Computed values

Crystal & System & Theory & Remark & Result \\
\hline
aqueous-phase reaction of Sc(OH)$_{2}$(NHScF(OH)(H$_{2}$O))(H$_{2}$O) with HCl to give Sc(OH)$_{2}$(NH$_{2}$)(H$_{2}$O) and ScFCl(OH)(H$_{2}$O) & undissociated solutes at 1 mol L⁻¹ in pure water, no explicit solvent molecules & DLPNO-CCSD(T)/CBS//B3LYP-D4 plus ωB97M-V/SMD solvation & checked against only a few measurements & Gibbs free energy of reaction at 25 °C -114.2 kJ/mol \\
reaction S(O)$_{2}$(OH)(OOH) + SiH(OH)(SiH$_{3}$)$_{2}$ → H$_{2}$SO$_{4}$ + Si(OH)$_{2}$(SiH$_{3}$)$_{2}$ in aqueous solution & undissociated solutes at 1 mol L⁻¹ in pure water, no explicit solvent molecules & PBE0-D3(BJ)/SMD//B3LYP-D4 & checked against only a few measurements & Gibbs free energy of reaction at 25 °C -445.1 kJ/mol \\
H$_{3}$PO$_{4}$ + Hf(OH)(OSiH$_{3}$)$_{3}$ → P(O)(OH)$_{2}$(OHf(OH)(OSiH$_{3}$)$_{2}$) + SiH$_{3}$(OH) in water & undissociated solutes at 1 mol L⁻¹ in pure water, no explicit solvent molecules & ωB97M-V/C-PCM//B3LYP-D4 & checked against only a few measurements & Gibbs free energy of reaction at 25 °C 10.6 kJ/mol \\
aqueous-phase reaction between H2O2 and AlCl2(SbH2)(H2O) forming H2O and AlCl2(OSbH2)(H2O) & in pure water, 1 M undissociated molecules, continuum solvation only & PBE0-D3(BJ)/SMD//B3LYP-D4 & checked against only a few measurements & Gibbs free energy of reaction at 25 °C -417.5 kJ/mol \\
the aqueous reaction HCl + Sn(OH)3(OSnF(OH)2) → SnFCl(OH)2 + Sn(OH)4 & undissociated molecules at 1 mol/L in pure water, no explicit solvent & DLPNO-CCSD(T)/CBS//B3LYP-D4 plus ωB97M-V/SMD solvation & checked against only a few measurements & Gibbs free energy of reaction at 25 °C -53.9 kJ/mol \\
aqueous-phase reaction of Sc(OH)$_{2}$(NHScF$_{2}$(H$_{2}$O))(H$_{2}$O) with HCl to give Sc(OH)$_{2}$(NH$_{2}$)(H$_{2}$O) and ScF$_{2}$Cl(H$_{2}$O) & undissociated solutes at 1 mol L⁻¹ in pure water, no explicit solvent molecules & DLPNO-CCSD(T)/CBS//B3LYP-D4 plus ωB97M-V/SMD solvation & checked against only a few measurements & Gibbs free energy of reaction at 25 °C -109.0 kJ/mol \\
reaction CH$_{3}$C(O)OOH + SiF(OH)$_{2}$(CH$_{2}$SiH$_{3}$) → CH$_{3}$COOH + SiF(OH)$_{2}$(OCH$_{2}$SiH$_{3}$) in aqueous solution & undissociated solutes at 1 mol L⁻¹ in pure water, no explicit solvent molecules & LC-ωPBE-D3(BJ)/SMD//B3LYP-D4 & checked against only a few measurements & Gibbs free energy of reaction at 25 °C -300.5 kJ/mol \\
aqueous reaction H2O + H16GeSi9 (SMILES [SiH2]1[SiH]2[SiH2][SiH]3[SiH2][SiH]1[SiH2][SiH]([SiH2]2)[GeH2]3) → H18GeOSi9 (SMILES [OH][GeH2][SiH]1[SiH2][SiH]2[SiH2][SiH2][SiH2][SiH]([SiH2]2)[SiH2]1) & undissociated solutes at 1 mol L⁻¹ in pure water, no explicit solvent molecules & LC-ωPBE-D3(BJ)/SMD//B3LYP-D4 & checked against only a few measurements & Gibbs free energy of reaction at 25 °C 52.1 kJ/mol \\
the aqueous reaction H2O2 + Ga(OH)2(NHGaF(OH)(H2O))(H2O) → GaF(OH)(OOH)(H2O) + Ga(OH)2(NH2)(H2O) & undissociated molecules at 1 mol/L in pure water, no explicit solvent & LC-ωPBE-D3(BJ)/SMD//B3LYP-D4 & checked against only a few measurements & Gibbs free energy of reaction at 25 °C 14.9 kJ/mol \\
aqueous reaction H3PO4 + H4O7Si4 (SMILES O[Si]12O[SiH]3O[SiH](O[SiH](O3)O1)O2) → H7O11PSi4 (SMILES O=P(O)(O)O[Si]1(O)O[SiH]2O[SiH](O)O[SiH](O2)O1) & undissociated solutes at 1 mol L⁻¹ in pure water, no explicit solvent molecules & r2SCAN-D4/SMD//B3LYP-D4 & checked against only a few measurements & Gibbs free energy of reaction at 25 °C -57.9 kJ/mol \\
reaction NH$_{2}$OH + SiH(OH)(SiH$_{3}$)$_{2}$ → SiH(OH)(ONH$_{2}$)(SiH$_{3}$) + SiH$_{4}$ in aqueous solution & undissociated solutes at 1 mol L⁻¹ in pure water, no explicit solvent molecules & ωB97M-V/SMD//B3LYP-D4 & checked against only a few measurements & Gibbs free energy of reaction at 25 °C -101.7 kJ/mol; electronic reaction energy -100.4 kJ/mol \\
reaction S(O)$_{2}$(OH)(OOH) + SiH$_{3}$(GeH$_{3}$) → H$_{2}$SO$_{4}$ + SiH$_{3}$(OGeH$_{3}$) in aqueous solution & undissociated solutes at 1 mol L⁻¹ in pure water, no explicit solvent molecules & PBE0-D3(BJ)/SMD//B3LYP-D4 & checked against only a few measurements & Gibbs free energy of reaction at 25 °C -427.8 kJ/mol \\
H$_{3}$PO$_{4}$ + Al(OH)$_{2}$(AsH$_{2}$)(H$_{2}$O) → P(O)(OH)$_{2}$(OAl(OH)$_{2}$(H$_{2}$O)) + AsH$_{3}$ in water & undissociated solutes at 1 mol L⁻¹ in pure water, no explicit solvent molecules & r2SCAN-D4/SMD//B3LYP-D4 & checked against only a few measurements & Gibbs free energy of reaction at 25 °C -124.7 kJ/mol \\
reaction SiF$_{3}$(SiH$_{2}$PH$_{2}$) + H$_{2}$O → SiF$_{3}$(OH) + SiH$_{3}$(PH$_{2}$) in aqueous solution & undissociated solutes at 1 mol L⁻¹ in pure water, no explicit solvent molecules & ωB97M-V/SMD//B3LYP-D4 & checked against only a few measurements & Gibbs free energy of reaction at 25 °C -118.3 kJ/mol; electronic reaction energy -99.5 kJ/mol \\
reaction H$_{2}$O + Al(OH)$_{2}$(PH$_{2}$)(H$_{2}$O) → PH$_{3}$ + Al(OH)$_{3}$(H$_{2}$O) in aqueous solution & undissociated solutes at 1 mol L⁻¹ in pure water, no explicit solvent molecules & PBE0-D3(BJ)/SMD//B3LYP-D4 & checked against only a few measurements & Gibbs free energy of reaction at 25 °C -80.6 kJ/mol \\
aqueous reaction H2O + H16GeO2Si9 (SMILES O[Si]1(O)[SiH]2[SiH2][SiH]3[SiH2][SiH]([SiH2]2)[SiH2][GeH]1[SiH2]3) → H18GeO3Si9 (SMILES O[Si](O)(O)[SiH]1[SiH2][SiH]2[SiH2][GeH2][SiH2][SiH]([SiH2]2)[SiH2]1) & undissociated solutes at 1 mol L⁻¹ in pure water, no explicit solvent molecules & ωB97M-V/C-PCM//B3LYP-D4 & checked against only a few measurements & Gibbs free energy of reaction at 25 °C -62.3 kJ/mol \\
reaction HOCl + SiH(OH)$_{3}$ → HCl + Si(OH)$_{4}$ in aqueous solution & undissociated solutes at 1 mol L⁻¹ in pure water, no explicit solvent molecules & ωB97M-V/C-PCM//B3LYP-D4 & checked against only a few measurements & Gibbs free energy of reaction at 25 °C -361.3 kJ/mol \\
aqueous-phase reaction between Br2 and AlCl2(PH2)(H2O) forming PH2Br and AlBrCl2(H2O) & in pure water, 1 M undissociated molecules, continuum solvation only & DLPNO-CCSD(T)/CBS//B3LYP-D4 plus ωB97M-V/SMD solvation & checked against only a few measurements & Gibbs free energy of reaction at 25 °C -228.1 kJ/mol \\
reaction SiHF$_{2}$(SiH$_{3}$) + NH$_{2}$OH → SiHF$_{2}$(ONH$_{2}$) + SiH$_{4}$ in aqueous solution & undissociated solutes at 1 mol L⁻¹ in pure water, no explicit solvent molecules & ωB97M-V/C-PCM//B3LYP-D4 & checked against only a few measurements & Gibbs free energy of reaction at 25 °C -118.8 kJ/mol \\
aqueous reaction H2O + C2H8O2Si2 (SMILES O[Si]1(O)C[SiH2]C1) → Si(OH)3(CH2SiH2CH3) & undissociated solutes at 1 mol L⁻¹ in pure water, no explicit solvent molecules & ωB97M-V/SMD//B3LYP-D4 & checked against only a few measurements & Gibbs free energy of reaction at 25 °C -151.0 kJ/mol; electronic reaction energy -186.7 kJ/mol \\
reaction in water with HCl and TiF$_{3}$(OSi(OH)$_{3}$) as reactants and Si(OH)$_{4}$ and TiF$_{3}$Cl as products & undissociated solutes at 1 mol L⁻¹ in pure water, no explicit solvent molecules & ωB97M-V/C-PCM//B3LYP-D4 & checked against only a few measurements & Gibbs free energy of reaction at 25 °C 6.1 kJ/mol \\
reaction H$_{2}$O$_{2}$ + GeF(OH)(GeH$_{3}$)$_{2}$ → H$_{2}$O + GeF(OH)(GeH$_{3}$)(OGeH$_{3}$) in aqueous solution & undissociated solutes at 1 mol L⁻¹ in pure water, no explicit solvent molecules & LC-ωPBE-D3(BJ)/SMD//B3LYP-D4 & checked against only a few measurements & Gibbs free energy of reaction at 25 °C -374.9 kJ/mol \\
reaction H$_{2}$O + Sn(OH)$_{3}$(NHSnF$_{3}$) → Sn(OH)$_{3}$(NH$_{2}$) + SnF$_{3}$(OH) in aqueous solution & undissociated solutes at 1 mol L⁻¹ in pure water, no explicit solvent molecules & ωB97M-V/SMD//B3LYP-D4 & checked against only a few measurements & Gibbs free energy of reaction at 25 °C -7.0 kJ/mol; electronic reaction energy 14.8 kJ/mol \\
aqueous reaction HF + C6H5F3Si (SMILES F[Si](F)(F)c1ccccc1) → SiF4 + C6H6 (SMILES c1ccccc1) & undissociated solutes at 1 mol L⁻¹ in pure water, no explicit solvent molecules & ωB97M-V/C-PCM//B3LYP-D4 & checked against only a few measurements & Gibbs free energy of reaction at 25 °C -114.3 kJ/mol \\